GeS (P63mc, #186) was studied in PBE, where its energy relative to the rocksalt structure equals 96.75 meV/atom. MgO (F-43m) was studied in LDA, where its energy relative to the rocksalt structure equals 175.1 meV/atom.